{"compound": "cubic TaSi", "space_group": "P213, No. 198", "method": "PET-OMat-S (machine-learned potential)", "ΔE_f [eV per atom]": -0.46}
{"compound": "orthorhombic CuAsTe3", "space_group": "Cmc21, No. 36", "method": "optPBE-vdW", "remark": "doubtful: it includes the strain energy of another functional's geometry", "ΔE_f [eV per atom]": 0.04}
{"compound": "cubic BaCaRuAlO6", "space_group": "F-43m, No. 216", "method": "DFT-PBEsol", "remark": "not the ground state", "ΔE_f [eV per atom]": -2.34}
{"compound": "tetragonal La5Au", "space_group": "P4/mmm, No. 123", "method": "SevenNet-0 (machine-learned potential)", "ΔE_f [eV per atom]": -0.25}
{"compound": "tetragonal HfCuSiAs", "space_group": "P4/nmm, No. 129", "method": "DFT-r2SCAN", "ΔE_f [eV per atom]": -0.59}
{"compound": "tetragonal SrB2C2", "space_group": "I4/mcm, No. 140", "method": "DFT-r2SCAN", "ΔE_f [eV per atom]": -0.42}
{"compound": "tetragonal Hf5MoRu4", "space_group": "P4/mmm, No. 123", "method": "DFT-PBEsol", "ΔE_f [eV per atom]": -0.61}
{"compound": "ordered PbS0.5Te0.375Se0.125", "system": "2D form", "method": "SevenNet-l3i5 (machine-learned potential)", "ΔE_f [eV per atom]": -0.41}
{"compound": "rhombohedral Ge2O3", "space_group": "R-3, No. 148", "method": "DFT-r2SCAN", "remark": "doubtful: it includes the strain energy of another functional's geometry", "ΔE_f [eV per atom]": -1.56}
{"compound": "monoclinic NiTa2S6", "space_group": "C2/m, No. 12", "method": "r²SCAN+D3(BJ)", "ΔE_f [eV per atom]": -1.06}
{"compound": "tetragonal TaMoWAl", "space_group": "I4/mmm, No. 139", "method": "DFT-HSE06", "ΔE_f [eV per atom]": -0.01}
{"compound": "YBiO2I2", "space_group": "P4mm", "system": "sheet, 1 layer", "method": "r²SCAN+D3(BJ)", "ΔE_f [eV per atom]": -2.14}
{"compound": "rhombohedral Sr4IrS6", "space_group": "R-3c, No. 167", "method": "DFT-r2SCAN", "ΔE_f [eV per atom]": -1.79}
{"compound": "hexagonal YCuSi", "space_group": "P63/mmc, No. 194", "method": "DFT-HSE06", "remark": "doubtful: it includes the strain energy of another functional's geometry", "ΔE_f [eV per atom]": -0.75}
{"compound": "Sc6HfZrO2", "space_group": "Cm", "method": "DFT-PBEsol", "ΔE_f [eV per atom]": -1.22}
{"compound": "Sc2O", "space_group": "I41/amd", "method": "DFT (LDA)", "remark": "doubtful: it includes the strain energy of another functional's geometry", "ΔE_f [eV per atom]": -2.29}
{"compound": "orthorhombic La4RuCu3", "space_group": "Pmm2, No. 25", "method": "DFT-r2SCAN", "ΔE_f [eV per atom]": -0.19}
{"compound": "orthorhombic ordered PbTe0.5S0.5", "space_group": "Pmmm, No. 47", "method": "rev-vdW-DF2", "ΔE_f [eV per atom]": -0.50}
{"compound": "Y2ZnAl", "space_group": "Fm-3m", "method": "mBEEF", "remark": "doubtful: it includes the strain energy of another functional's geometry", "ΔE_f [eV per atom]": -0.44}
{"compound": "triclinic InGaAl4P6", "space_group": "P1, No. 1", "method": "PET-OMAD-S (machine-learned potential)", "ΔE_f [eV per atom]": -0.47}
{"compound": "Al3GaS4F4", "space_group": "P3m1", "method": "PBEsol+D3(BJ)", "remark": "doubtful: it includes the strain energy of another functional's geometry", "ΔE_f [eV per atom]": -1.85}
{"compound": "tetragonal Ti2MoCu", "space_group": "P4/mmm, No. 123", "method": "PET-MAD-S 1.6 (machine-learned potential)", "ΔE_f [eV per atom]": -0.16}
{"compound": "triclinic ordered LiCdInTe2.5Se0.5", "space_group": "P1, No. 1", "method": "DFT-PBEsol", "ΔE_f [eV per atom]": -0.55}
{"compound": "hexagonal La2Zn3Al6", "space_group": "P-62m, No. 189", "method": "r²SCAN+SOC", "ΔE_f [eV per atom]": -0.42}
{"compound": "tetragonal LaCu2GaGe", "space_group": "P4/nmm, No. 129", "method": "DFT-HSE06", "ΔE_f [eV per atom]": -0.58}
{"compound": "orthorhombic Pt3Sn2", "space_group": "Pnma, No. 62", "method": "DFT-PBEsol", "ΔE_f [eV per atom]": -0.45}
{"compound": "monoclinic Cu3Pd3In2SnSb", "space_group": "Pm, No. 6", "method": "MACE-MPA-0 (machine-learned potential)", "ΔE_f [eV per atom]": -0.21}
{"compound": "Na2Sc2TiSn3O12", "space_group": "R3", "method": "DFT-PBEsol", "ΔE_f [eV per atom]": -2.43}
{"compound": "triclinic Cd2Hg4Se3S3", "space_group": "P1, No. 1", "method": "DFT-PBEsol", "ΔE_f [eV per atom]": -0.34}
{"compound": "orthorhombic ordered MgPd5Al0.5Ga1.5", "space_group": "Amm2, No. 38", "method": "DFT-r2SCAN", "ΔE_f [eV per atom]": -0.67}
{"compound": "trigonal Au7Ag2", "space_group": "P-31m, No. 162", "method": "SevenNet-l3i5 (machine-learned potential)", "ΔE_f [eV per atom]": -0.03}
{"compound": "monoclinic Nb2WSiGe5", "space_group": "C2, No. 5", "method": "AM05", "remark": "doubtful: it includes the strain energy of another functional's geometry", "ΔE_f [eV per atom]": -0.34}